Simulation summary

the reaction Cu(CH3CH(CH2)CH3)* + H* → Cu* + CH3CH(CH3)CH3* on Al/Cu-terminated η2-CuAl(001) (axes b < c < a) by rev-vdW-DF2 -> Cu-C bond length in the transition state (breaking bond) 2.10 Å, TS C···H distance (bond formation) 1.68 Å, ν‡ (magnitude of the imaginary frequency, fixed slab) 1065 cm^-1, net Bader charge of the adsorbate at the transition state -0.61 e, zero-point energy correction to the forward activation energy 0.02 eV